First-principles data

gas-phase reaction AlCl2 → AlCl + Cl by a collision-limit estimate on r2SCAN-D4//PBE0-D3(BJ) (remark: not checked against measurements) → log10 of the upper-bound first-order rate constant (s⁻¹) in the high-pressure limit at 200 °C -20.7, log10 of the upper-bound first-order rate constant (s⁻¹) in the high-pressure limit at 300 °C -14.4, log10 of the upper-bound first-order rate constant (s⁻¹) in the high-pressure limit at 400 °C -10.0